DFT results

At the DFT (r2SCAN) level, Cd₂OS(110) surface (#36) (film 7.0 angstroms in thickness) (remark: doubtful: the cells may differ in a second way, such as a distortion that only some of them made, so their differences needn't come from the stated change) shows an electron affinity of 4.54 eV.
According to MS0, the (11-20) surface of Pb2STe (R3m) (8.5 Å film) has an electron affinity of 3.37 eV.
According to DFT (r2SCAN), Cu₂HgSiSe₂Te₂(110) surface (#42) (film 5.9 angstroms in thickness) has an electron affinity of 5.06 eV.
At the WC level, LiBa₂AgP₂(112̄0) surface (#187) (film 8.9 angstroms in thickness) shows an electron affinity of 2.40 eV.
At the DFT (r2SCAN) level, SrZnCl₄(001) surface (#88) (film 3.6 angstroms in thickness) shows an electron affinity of 2.45 eV.
According to DFT-LDA, a (100)-oriented slab of Y₂Ge₃N₄O₃ (~8 Å thick, indexed on the ordered crystal's axes, outermost N replaced by P) has an electron affinity of 5.21 eV.
At the vdW-DF2 level, ordered CdS₀.₇₅Se₀.₂₅(110) surface (#31) (film 10.9 angstroms in thickness) shows an electron affinity of 4.87 eV.
At the hybrid DFT (HSE06) level, the (100) surface of SrCaTi2O6 (I-42m) (10.8 Å film) shows an electron affinity of 3.16 eV.
At the r2SCAN+D3(BJ)-ATM level, Cs₂SrSn₂Se₄(010) surface (#12) (film 8.5 angstroms in thickness) (remark: doubtful: the cells may differ in a second way, such as a distortion that only some of them made, so their differences needn't come from the stated change) shows an electron affinity of 2.61 eV.
According to DFT-LDA, a (11-20) film of HgZn2S3 (about 8 Å thick (on the ordered crystal's own axes), with Se for the outermost S) has an electron affinity of 4.26 eV.
At the r2SCAN+rVV10 level, In₂AlP₃(110) surface (#36) (film 8.0 angstroms in thickness) shows an electron affinity of 3.64 eV.
According to HSEsol, a 2D sheet of Al₃B₅N₅P₃ (#8) (number of layers: 2) (remark: doubtful: the cell may not be fully relaxed) has an electron affinity of 3.95 eV.
At the LAK level, a 2D sheet of chromium disulfide (#160) (number of layers: 3) (remark: doubtful) shows an electron affinity of 5.20 eV.
According to SCAN+rVV10, a 2D sheet of InGaS₂Se (#36) (number of layers: 2) has an electron affinity of 4.56 eV.
According to hybrid DFT (HSE06), the (100) surface of Cs2TeCl4Br2 (I4/mmm) (7.5 Å film) has an electron affinity of 3.38 eV.
According to HISS, calcium hafnate(112̄0) surface (#148) (film 8.3 angstroms in thickness) has an electron affinity of 1.67 eV.
According to DFT-LDA, Al₅P₂As₂Sb(112̄0) surface (#160) (film 8.0 angstroms in thickness) has an electron affinity of 4.36 eV.
At the optPBE-vdW level, ordered Cd₀.₂Zn₀.₈O(100) surface (#82) (film 7.3 angstroms in thickness) shows an electron affinity of 5.23 eV.
At the DFT (PBEsol) level, a vanadium substitutional on Ti in a sheet of titanium dibromide (x_V = 25%) (remark: doubtful: the cell's symmetry or starting geometry may have kept it from a lower structure) shows an electron affinity of 3.93 eV.
At the hybrid DFT (HSE06) level, NaAg₄Cl₅(100) surface (#139) (film 7.7 angstroms in thickness) shows an electron affinity of 3.60 eV.
At the optB88-vdW level, Cs₂PdHgCl₆(100) surface (#139) (film 7.4 angstroms in thickness) shows an electron affinity of 4.32 eV.
According to hybrid DFT (HSE06), ordered Mg₀.₅Zn₀.₅Te(010) surface (#33) (film 13.3 angstroms in thickness) has an electron affinity of 3.01 eV.
At the DFT-LDA level, a 2D sheet of Ca₂HgBr₆ (#12) (number of layers: 4) shows an electron affinity of 5.36 eV.
According to DFT (r2SCAN), the (100) surface of BiInO3 (Pna21) (8.9 Å film) has an electron affinity of 3.50 eV.